Computed values

formula	space group	functional	remark	softest optical mode frequency at q = 0 (negative if unstable) [cm-1]
WMn2	No. 227	DFT (PBEsol)	-	117.3
CaRh5	No. 191	PET-OMat-S (machine-learned potential)	-	13.18
HgSnSeTe	R3m	rVV10	-	57.49
Ag5RhPt2	P3m1	MACE-MPA-0 (machine-learned potential)	-	21.50
Zr2BiN	No. 194	SevenNet-0 (machine-learned potential)	doubtful: it relaxed to a cell whose proportions differ from the given one's by over 8%	38.96
Cd5ZnSSe5	No. 156	Stillinger-Weber (force field)	-	35.52
Cu7Pb	No. 225	SevenNet-0 (machine-learned potential)	-	34.34
EuCa2Sn4	No. 71	MACE-MPA-0 (machine-learned potential)	-	18.21
Ag2TiS3	No. 9	PET-OMat-S (machine-learned potential)	-	17.59
Mo3Nb	No. 63	PET-OMat-S (machine-learned potential)	-	156.8
Ni2CuAl	No. 123	DFT (PBEsol)	-	183.6
In4Ga3N6Sb	No. 160	SevenNet-l3i5 (machine-learned potential)	-	26.21
NbNi5Pd3	No. 44	MACE-MPA-0 (machine-learned potential)	-	114.1
C15 PuNi2	No. 227	DFT (PBEsol)	-	92.92
Ta2MoSiC4	No. 156	MACE-MPA-0 (machine-learned potential)	-	43.98
TiMo6	No. 69	PET-OMAD-S (machine-learned potential)	-	58.94